Calculated properties

1. Ca$_{2}$ClP(100) [No. 227]: r2SCAN meta-GGA surface energy per unit area 0.48 J/m2
2. Zr9SiAs8 [R-3]: r2SCAN meta-GGA magnetic moment 0.00 Bohr magnetons per atom
3. Ba$_{31}$NO$_{31}$Y [No. 160]: r2SCAN0 magnetic moment 0.00 Bohr magnetons per atom
4. Bi$_{3}$C$_{2}$Hf$_{4}$Tl [No. 164]: r2SCAN meta-GGA (remark: the magnetic order is undecided) maximum atomic magnetic moment μ$_{max}$ 0.05 Bohr magnetons, volume magnetization μ$_{0M}$ 0.04 T, magnitude of the spin polarisation P at the Fermi energy 41 %
5. sodalite-type Al$_{6}$Ca$_{4}$O$_{13}$: r2SCAN meta-GGA (remark: with most of the surface rearranged) weighted surface energy of the Wulff shape 1.47 J/m2, flatness of the minimum-surface-energy crystal shape 1, elongation of the Wulff shape 1, ECS sphericity 0.97, formation energy E$_{f}$ of 5 nm NPs -3.114 eV/atom
6. LiMn$_{3}$Nb$_{8}$O$_{16}$ [No. 156]: r2SCAN meta-GGA formation energy per atom -2.44 eV/atom
7. PdHf7O16 [C2/c]: r2SCAN meta-GGA atomic volume 12.0 Å^3/atom
8. layered perovskite Nb$_{2}$O$_{7}$Sr$_{2}$ [No. 36]: r2SCAN meta-GGA depth of the electron polaron state below the conduction band minimum 0.86 eV, self-trapping energy E$_{ST}$ for electrons 0.23 eV, E$_{CBM}$ − E$_{level}$ for an electron self-trapped on niobium 0.86 eV